Simulation summary

DD-PBE0 on HSE06 geometries gives a Sn substitutional neighboring an O substitutional in diamond (C) (charge +1, spin 1/2, about Cs symmetry, nucleus: C with 4 C at 1.49 to 1.55 Å, 1.49 Å from the atom with the most spin, mean of 2 alike) a ¹³C isotropic hyperfine parameter a_iso of -22.3 MHz, a dipolar ¹³C hyperfine coupling constant T (A∥ = a_iso + 2T) of 2.01 MHz and a Voronoi atomic spin population ρ of 0.006 electrons.